Computed values

At the r2SCAN+rVV10 level, Hg(SCN)Cl (#62) shows a magnetization M of 0.00 μB/atom. At the r²SCAN level, Ba3Sn6As4S15 (R3m) shows a high-frequency relative permittivity of 7.77. According to HSE06, FeOCl-type ZrNBr has a calculated min. direct gap of 2.86 eV. According to r2SCAN+rVV10, ScNiSn (#62) has a ΔH_f of -0.67 eV/atom. At the r2SCAN, of the electrons alone, at long wavelengths level, Sr3As10P4 (#14) shows a refractive index anisotropy (Δn) of 0.265 and a refractive index n of 3.088. According to r2SCAN+rVV10, an upper bound, Sn2P2Se6 (#7) has a stabilisation energy of the polar phase relative to the non-polar reference of 2.3 meV atom⁻¹ and a polarisation reversal barrier of 7.4 meV atom⁻¹. According to HSE06, BaRh2Ge4S6 (Pbca) has a calculated VBM–CBM gap of 2.06 eV. At the r²SCAN level, NaAg2Sn (#225) shows a crystallographic density D_x of 7.41 g cm⁻³, a formation energy ΔE_cp relative to the most competing phases of 53 meV atom⁻¹, a cohesive energy of 2.60 eV/atom and an electronic density of states at the Fermi level N(E_F) of 0.27 per eV per atom. At the r²SCAN level, Cs2TlIrF6 (#225) shows a crystallographic density D_x of 6.44 g cm⁻³, a formation energy ΔE_cp relative to the most competing phases of 22 meV atom⁻¹ and a cohesive energy of 3.89 eV/atom. According to r²SCAN, PdGaGe (#216) has a crystallographic density D_x of 7.83 g cm⁻³, a cohesive energy of 3.92 eV/atom and an electronic density of states at the Fermi level N(E_F) of 0.299 per eV per atom. According to r²SCAN, NaZnAs (P63/mmc) has an atomic volume of 21.7 Å^3/atom. According to r²SCAN, Na2HgSn (#194) has a bulk modulus K of 27 GPa.